Calculations on an O atom (bonded to 3 In and 1 Zn; 2.91 Å from the defect) at an O vacancy (charge +2; the missing O was bonded to 3 In; nearest metals In at 2.3 Å, In at 2.5 Å, In at 3.0 Å, In at 3.6 Å and In at 3.7 Å) in amorphous In-Zn-O with In:Zn = 5:1 with DFT-r2SCAN (remark: such values missed their lab check; a learned potential made the glass; includes a lasting rearrangement of the glass; the sign means little, as η is near 1) yield a NQCC C_Q for ¹⁷O of -2.07 MHz and a η<sub>Q</sub> of 0.92.
Calculations on an O atom (bonded to 2 In, 1 Ga and 1 Zn; 2.60 Å from the defect) at an O vacancy with one H 5.5 Å away (charge +1; as H on metal; the missing O was bonded to 1 In and 2 Ga; the metals nearest to the vacant site are Ga at 1.8 Å, Ga at 2.1 Å, In at 2.3 Å, Ga at 2.8 Å and Ga at 3.3 Å) in a-In–Ga–Zn–O with cation ratio In:Ga:Zn = 2:3:1 with HSE06 on r2SCAN geometries (remark: such values missed their lab check; a learned potential made the glass) yield a NQCC C_Q for ¹⁷O of 2.74 MHz.
Calculations on an O atom (bonded to 1 In, 1 Ga and 2 Zn at 1.99 to 2.11 Å) in a-In–Ga–Zn–O with cation ratio In:Ga:Zn = 1:3:6 (defect-free, quenched sample 6) with DFT-r2SCAN (remark: such values missed their lab check; a learned potential made the glass) yield a NQCC C_Q for ¹⁷O of 2.56 MHz and a η<sub>Q</sub> of 0.23.
Calculations on an O atom (bonded to 3 In and 1 Zn; 3.39 Å from the defect) at an O vacancy with one H 2.7 Å away (charge -1; as H on metal; the missing O was bonded to 1 In and 2 Zn; the metals nearest to the vacant site are Zn at 1.2 Å, Zn at 1.8 Å, In at 2.3 Å, Ga at 2.9 Å and Ga at 2.9 Å) in amorphous InGaZnO<sub>4</sub> with DFT-r2SCAN (remark: such values missed their lab check; a learned potential made the glass; metals trap two of the electrons, and in HSE06 such forms are almost never as stable as charge +1) yield a NQCC C_Q for ¹⁷O of 2.21 MHz and a η<sub>Q</sub> of 0.85.
Calculations on an O atom (bonded to 2 In, 1 Ga and 1 Zn; 3.88 Å from the defect) at interstitial H (charge -1; as a hydroxyl; nearest metals Ga at 2.4 Å, Zn at 2.5 Å, Ga at 2.8 Å, In at 2.8 Å and Zn at 3.0 Å) in a-In–Ga–Zn–O with cation ratio In:Ga:Zn = 1:4:1 with HSE06 on r2SCAN geometries (remark: such values missed their lab check; a learned potential made the glass; metals trap two of the electrons, and in HSE06 such forms are almost never as stable as charge +1) yield a NQCC C_Q for ¹⁷O of -2.00 MHz.
Calculations on an O atom (bonded to 2 Ga and 1 Zn; 2.73 Å from the defect) at an O vacancy holding one H (charge -1; as H on metal; the missing O was bonded to 2 Ga and 1 Zn; nearest metals Ga at 1.2 Å, Ga at 1.8 Å, Zn at 2.1 Å, Ga at 3.4 Å and Ga at 3.7 Å) in amorphous Ga-Zn-O with Ga:Zn = 1:1 with DFT-r2SCAN (remark: such values missed their lab check; a learned potential made the glass; metals trap two of the electrons) yield a NQCC C_Q for ¹⁷O of 5.32 MHz and a η<sub>Q</sub> of 0.14.
Calculations on an O atom (neighbours Ga at 1.83 Å (which has 4 O), Ga at 1.87 Å (4 O), Ga at 1.91 Å (5 O); 3.2 Å from the defect) at an O vacancy (charge +2; the missing O was bonded to 3 Ga; nearest metals Ga at 1.8 Å, Ga at 2.1 Å, Ga at 2.4 Å, Ga at 2.8 Å and Ga at 3.3 Å) in amorphous Ga<sub>2</sub>O<sub>3</sub> with DFT-r2SCAN (remark: such values missed their lab check; a learned potential made the glass; the structure isn't a minimum in HSE06; includes a lasting rearrangement of the glass; the sign means little, as η is near 1) yield a NQCC C_Q for ¹⁷O of 3.96 MHz and a η<sub>Q</sub> of 0.90.
With LAK on r2SCAN geometries, we obtain for an O atom (neighbours Ga at 1.80 Å (which has 4 O), Ga at 1.89 Å (3 O), Zn at 1.93 Å (4 O); 2.68 Å from the defect) at interstitial H (charge -1; as H on metal; nearest metals Ga at 1.6 Å, Ga at 3.3 Å, Ga at 3.4 Å, Ga at 3.5 Å and Ga at 3.5 Å) in amorphous Ga-Zn-O with Ga:Zn = 2:1 (remark: such values missed their lab check; a learned potential made the glass; usually not the lowest form at this charge) a NQCC C_Q for ¹⁷O of 5.39 MHz and a η<sub>Q</sub> of 0.39.
Calculations on an O atom (bonded to 2 Ga and 2 Zn; 3.30 Å from the defect) at an O vacancy (charge 0; the missing O was bonded to 1 In, 1 Ga and 1 Zn; nearest metals Ga at 1.7 Å, Zn at 1.7 Å, In at 2.2 Å, In at 3.0 Å and Zn at 3.3 Å) in amorphous In-Ga-Zn oxide (In:Ga:Zn = 2:1:3) with DFT-r2SCAN (remark: such values missed their lab check; a learned potential made the glass) yield a NQCC C_Q for ¹⁷O of -2.79 MHz and a η<sub>Q</sub> of 0.76.
With DFT-r2SCAN, we obtain for an O atom (bonded to 1 In and 3 Zn; 3.06 Å from the defect) at interstitial H (charge +1; as a hydroxyl; nearest metals Zn at 2.3 Å, Zn at 2.3 Å, Zn at 2.6 Å, In at 2.6 Å and In at 2.8 Å) in amorphous In-Zn-O with In:Zn = 1:1 (remark: such values missed their lab check; a learned potential made the glass) a NQCC C_Q for ¹⁷O of 3.60 MHz and a η<sub>Q</sub> of 0.71.
Calculations on an O atom (bonded to 2 In and 1 Ga; 3.38 Å from the defect) at interstitial H (charge +1; as a hydroxyl; nearest metals Ga at 2.5 Å, In at 2.6 Å, Ga at 2.6 Å, In at 2.7 Å and In at 2.9 Å) in amorphous In-Ga-O with In:Ga = 1:2 with LAK on r2SCAN geometries (remark: such values missed their lab check; a learned potential made the glass) yield a NQCC C_Q for ¹⁷O of 4.04 MHz.
Calculations on an O atom (bonded to 3 Ga; 3.10 Å from the defect) at an O vacancy holding two H (charge +2; as one H on metal and a hydroxyl; the missing O was bonded to 3 Ga; nearest metals Ga at 1.6 Å, Ga at 2.6 Å, Ga at 3.0 Å, Ga at 3.3 Å and Ga at 3.3 Å) in amorphous Ga-Zn-O with Ga:Zn = 5:1 with DFT-r2SCAN (remark: such values missed their lab check; a learned potential made the glass) yield a NQCC C_Q for ¹⁷O of 5.97 MHz and a η<sub>Q</sub> of 0.22.
With DFT-r2SCAN, we obtain for an O atom (bonded to 1 In, 1 Ga and 2 Zn at 1.84 to 2.21 Å) in amorphous In-Ga-Zn oxide (In:Ga:Zn = 3:2:1) (defect-free, quenched sample 3) (remark: such values missed their lab check; a learned potential made the glass) a NQCC C_Q for ¹⁷O of 1.88 MHz and a η<sub>Q</sub> of 0.79.
With HSE06 on r2SCAN geometries, we obtain for an O atom (bonded to 2 In and 2 Ga; 2.72 Å from the defect) at an O vacancy (charge 0; the missing O was bonded to 2 In and 2 Ga; nearest metals Ga at 1.6 Å, In at 2.1 Å, Ga at 2.2 Å, In at 2.4 Å and Ga at 3.4 Å) in amorphous In-Ga-O with In:Ga = 2:1 (remark: such values missed their lab check; a learned potential made the glass; the structure isn't a minimum in HSE06) a NQCC C_Q for ¹⁷O of 4.65 MHz.
With DFT-r2SCAN, we obtain for an O atom (bonded to 4 In; 3.68 Å from the defect) at an O vacancy (charge +2; the missing O was bonded to 3 In; nearest metals In at 2.1 Å, In at 2.2 Å, In at 2.4 Å, In at 2.8 Å and In at 3.3 Å) in amorphous In<sub>2</sub>O<sub>3</sub> (remark: such values missed their lab check; a learned potential made the glass) a NQCC C_Q for ¹⁷O of 1.25 MHz and a η<sub>Q</sub> of 0.56.
Calculations on an O atom (bonded to 1 Ga and 2 Zn; 3.41 Å from the defect) at an O vacancy (charge +2; the missing O was bonded to 1 Ga and 3 Zn; nearest metals Ga at 2.1 Å, Zn at 2.3 Å, Zn at 2.4 Å, Zn at 2.5 Å and Zn at 3.2 Å) in amorphous Ga-Zn-O with Ga:Zn = 1:2 with LAK on r2SCAN geometries (remark: such values missed their lab check; a learned potential made the glass) yield a NQCC C_Q for ¹⁷O of 4.49 MHz.
Calculations on an O atom (bonded to 4 Zn at 1.94 to 2.25 Å) in amorphous In-Zn-O with In:Zn = 1:2 (defect-free, quenched sample 4) with DFT-r2SCAN (remark: such values missed their lab check; a learned potential made the glass) yield a NQCC C_Q for ¹⁷O of 2.37 MHz and a η<sub>Q</sub> of 0.65.
With LAK on r2SCAN geometries, we obtain for an O atom (bonded to 4 Zn; 3.97 Å from the defect) at interstitial H (charge -1; as a hydroxyl; nearest metals Zn at 2.5 Å, Zn at 2.5 Å, Zn at 2.6 Å, Zn at 2.6 Å and Zn at 2.9 Å) in amorphous Ga-Zn-O with Ga:Zn = 1:5 (remark: such values missed their lab check; a learned potential made the glass; it may ionize in a larger cell; metals trap two of the electrons, and in HSE06 such forms are almost never as stable as charge +1; includes a lasting rearrangement of the glass) a NQCC C_Q for ¹⁷O of 4.27 MHz.
Calculations on an O atom (bonded to 3 Ga; 3.14 Å from the defect) at interstitial H (charge +1; as a hydroxyl; nearest metals Ga at 2.3 Å, Ga at 2.5 Å, Ga at 2.6 Å, Ga at 2.7 Å and Ga at 2.9 Å) in amorphous In-Ga-O with In:Ga = 1:5 with DFT-r2SCAN (remark: such values missed their lab check; a learned potential made the glass) yield a NQCC C_Q for ¹⁷O of 4.92 MHz and a η<sub>Q</sub> of 0.55.
With HSE06 on r2SCAN geometries, we obtain for an O atom (bonded to 2 In and 2 Zn at 1.98 to 2.23 Å) in amorphous In-Zn-O with In:Zn = 1:3 (defect-free, quenched sample 7) (remark: such values missed their lab check; a learned potential made the glass) a NQCC C_Q for ¹⁷O of 2.04 MHz.
Calculations on an O atom (bonded to 3 In and 1 Zn; 3.40 Å from the defect) at interstitial H (charge -1; as a hydroxyl; nearest metals Zn at 2.4 Å, Zn at 2.5 Å, In at 2.7 Å, In at 2.8 Å and In at 3.0 Å) in amorphous In-Zn-O with In:Zn = 2:1 with LAK on r2SCAN geometries (remark: such values missed their lab check; a learned potential made the glass; metals trap two of the electrons, and in HSE06 such forms are almost never as stable as charge +1; includes a lasting rearrangement of the glass) yield a NQCC C_Q for ¹⁷O of 2.45 MHz.
With LAK on r2SCAN geometries, we obtain for an O atom (bonded to 1 In and 3 Zn; 2.91 Å from the defect) at interstitial H (charge -1; as H on metal; nearest metals Zn at 1.7 Å, Zn at 1.7 Å, In at 3.2 Å, In at 3.2 Å and Zn at 3.5 Å) in amorphous In-Ga-Zn oxide (In:Ga:Zn = 2:1:2) (remark: such values missed their lab check; a learned potential made the glass; usually not the lowest form at this charge) a NQCC C_Q for ¹⁷O of -2.69 MHz.
With HSE06 on r2SCAN geometries, we obtain for an O atom (bonded to 2 In, 1 Ga and 1 Zn; to 1 In, 1 Ga and 1 Zn without the defect; 2.57 Å from the defect) at interstitial H (charge -1; as H on metal; nearest metals In at 2.0 Å, In at 2.0 Å, Zn at 2.6 Å, Zn at 3.0 Å and Ga at 3.2 Å) in a-In–Ga–Zn–O with cation ratio In:Ga:Zn = 5:1:3 (remark: such values missed their lab check; a learned potential made the glass; usually not the lowest form at this charge; the sign means little, as η is near 1) a NQCC C_Q for ¹⁷O of -3.07 MHz.
Calculations on an O atom (bonded to 3 In; to 4 In without the defect; 1.89 Å from the defect) at interstitial H (charge +1; as a hydroxyl; nearest metals In at 2.8 Å, In at 2.9 Å, In at 2.9 Å, In at 3.0 Å and In at 3.0 Å) in a-In–Ga–Zn–O with cation ratio In:Ga:Zn = 10:1:1 with HSE06 on r2SCAN geometries (remark: such values missed their lab check; a learned potential made the glass; includes a lasting rearrangement of the glass) yield a NQCC C_Q for ¹⁷O of 4.69 MHz.
With HSE06 on r2SCAN geometries, we obtain for an O atom (bonded to 1 In and 2 Ga; 3.07 Å from the defect) at interstitial H (charge +1; as a hydroxyl; nearest metals Ga at 2.3 Å, In at 2.6 Å, In at 2.8 Å, Ga at 3.1 Å and In at 3.2 Å) in a-In–Ga–Zn–O with cation ratio In:Ga:Zn = 2:1:1 (remark: such values missed their lab check; a learned potential made the glass; includes a lasting rearrangement of the glass) a NQCC C_Q for ¹⁷O of 6.02 MHz.
Calculations on an O atom (bonded to 2 In and 1 Ga at 1.85 to 2.12 Å) in a-In–Ga–Zn–O with cation ratio In:Ga:Zn = 1:2:1 (defect-free, quenched sample 7) with HSE06 on r2SCAN geometries (remark: such values missed their lab check; a learned potential made the glass) yield a NQCC C_Q for ¹⁷O of 6.05 MHz.
With HSE06 on r2SCAN geometries, we obtain for an O atom (bonded to 1 Ga and 3 Zn; 2.75 Å from the defect) at an O vacancy holding two H (charge +2; as one H on metal and a hydroxyl; the missing O was bonded to 2 In and 1 Ga; nearest metals Ga at 1.8 Å, In at 2.3 Å, In at 2.4 Å, Zn at 3.4 Å and Zn at 3.7 Å) in a-In–Ga–Zn–O with cation ratio In:Ga:Zn = 5:1:6 (remark: such values missed their lab check; a learned potential made the glass) a NQCC C_Q for ¹⁷O of 1.94 MHz.
Calculations on an O atom (bonded to 2 In and 2 Zn at 1.97 to 2.22 Å) in amorphous In-Zn oxide (In:Zn = 1:5) (defect-free, quenched sample 3) with HSE06 on r2SCAN geometries (remark: such values missed their lab check; a learned potential made the glass) yield a NQCC C_Q for ¹⁷O of 3.36 MHz.